RPBE run on Ru in Fm-3m, under hydrostatic tension (remark: past the first instability in r2SCAN) finished: hydrostatic tensile stress (at 4% mean linear strain) = 25.5 GPa, hydrostatic tensile stress (at 6% mean linear strain) = 32.8 GPa, hydrostatic tensile stress (at 8% mean linear strain) = 37.5 GPa, hydrostatic tensile stress (at 10% mean linear strain) = 40.3 GPa, hydrostatic tensile stress (at 12% mean linear strain) = 41.6 GPa, hydrostatic tensile stress (at 14% mean linear strain) = 41.8 GPa
PBEsol run on Co in P6_3/mmc, under hydrostatic tension finished: hydrostatic tensile stress (at 0.8% mean linear strain) = 5.49 GPa, hydrostatic tensile stress (at 2% mean linear strain) = 12.6 GPa, hydrostatic tensile stress (at 4% mean linear strain) = 21.6 GPa, hydrostatic tensile stress (at 6% mean linear strain) = 27.9 GPa
RPBE run on BAs in F-43m, under hydrostatic tension finished: hydrostatic tensile stress (at 12% mean linear strain) = 20.1 GPa, hydrostatic tensile stress (at 14% mean linear strain) = 20.5 GPa, hydrostatic tensile stress (at 16% mean linear strain) = 20.5 GPa, hydrostatic tensile stress (at 18% mean linear strain) = 20.3 GPa, hydrostatic tensile stress (at 20% mean linear strain) = 19.8 GPa